Computed values

Cu<sub>3</sub>SI<sub>2</sub> [Imm2] by r2SCAN → volume 24 Å³/atom
Ga<sub>2</sub>PbTe [I-42d] by HSE06 with spin-orbit coupling → inversion energy by HSE06 (negative if inverted) -0.84 eV
NaB<sub>6</sub> [Pm-3m] by r2SCAN → shear modulus 88 GPa, Young's modulus 218 GPa
chalcopyrite MgSnAs<sub>2</sub> by Boltzmann equation in r2SCAN → share of the lattice thermal conductivity that is tunnelling between modes at 300 K by the Boltzmann equation in r2SCAN 0.86 %, ratio of the best direction's lattice thermal conductivity to the worst's at 300 K by the Boltzmann equation in r2SCAN 1.06, lattice thermal conductivity in its worst direction at 300 K by the Boltzmann equation in r2SCAN 13.71 W/(m K), mean width of the phonons, as a share of their frequency, at 300 K by the Boltzmann equation in r2SCAN 0.70 %, mean lattice thermal conductivity at 300 K by the Boltzmann equation in r2SCAN 13.96 W/(m K)
(110)-oriented Y<sub>3</sub>AuO surface [Pnma] by r2SCAN+rVV10 → surface energy 1.5 J/m2
BaGaGe [P6<sub>3</sub>/mmc] by G0W0 from r2SCAN → lifetime of electrons at 2 eV by G0W0 4.6 fs, inelastic mean free path of electrons at 2 eV by G0W0 2.7 nm, inelastic mean free path of electrons at 5 eV by G0W0 0.9 nm, lifetime of holes at 2 eV by G0W0 4.1 fs, inelastic mean free path of holes at 2 eV by G0W0 1.5 nm
Hf<sub>2</sub>Pt<sub>3</sub> [I4/mmm] by r2SCAN+rVV10 → bulk modulus 209 GPa
Bi4O5Cl2 [P21/c] by r2SCAN → electronic permittivity by r2SCAN 4.58
V6Mo [R-3], (13-41) surface by r2SCAN → work function 4.1 eV
Sn3WO6 [R3] by r2SCAN → formation energy -1.7 eV/atom
(31-1)-oriented Sc<sub>3</sub>Te<sub>2</sub>Se<sub>2</sub> surface [C2/m] by r2SCAN → work function 4.0 eV
MnFeO<sub>3</sub> [Ibca] by Boltzmann equation in r2SCAN+U (remark: without scattering by spins) → ratio of the best direction's lattice thermal conductivity to the worst's at 300 K by the Boltzmann equation in r2SCAN+U 1.13, lattice thermal conductivity in its worst direction at 300 K by the Boltzmann equation in r2SCAN+U 7.94 W/(m K), mean lattice thermal conductivity in r2SCAN+U at 300 K 8.50 W/(m K)
Y<sub>4</sub>Ti<sub>3</sub>SnO<sub>14</sub> [R-3m] by r2SCAN → calculated Kane energy of the transition across the least direct gap 1.47 eV
Ca2Zr3O8 [C2/m] by r2SCAN → volume 14 Å³/atom
ordered RaHf<sub>0.75</sub>Ti<sub>0.25</sub>O<sub>3</sub> [P4/mmm] by r2SCAN → volume 15 Å³/atom
(10-12)-oriented V<sub>2</sub>AlN surface [P6<sub>3</sub>/mmc] by r2SCAN → work function 3.9 eV